PBE gives Hf2InS3 (P-3m1) a density of 7.103 g cm⁻³, an average distance from each atom to its closest neighbor of 2.723 angstrom, a unit-cell parameter a of 3.637 angstrom, a lattice parameter c of 11.59 angstrom and a Hf-site bond length averaged over the 6 nearest neighbours of 2.560 angstrom.

PBEsol gives CdI2-type iridium ditelluride a density of 10.39 g cm⁻³, an average distance from each atom to its closest neighbor of 2.648 angstrom, a unit-cell parameter a of 3.937 angstrom, a lattice parameter c of 5.326 angstrom and an Ir-site bond length averaged over the 6 nearest neighbours of 2.648 angstrom. In the lab, IrTe2 (P-3m1) shows a density of 10.3 g/cm³ (X-ray density) and a = 3.93, c = 5.393 Å (CdI2 type).